compound & space group & theory & remark & energy of mixing from AgCl and AgI in the Fm-3m structure [meV/atom] \\
\hline
Ag4I3Cl & Pm-3m & vdW-DF3-opt2 & doubtful: the cell and its end members may not have kept one structure & 17.48 \\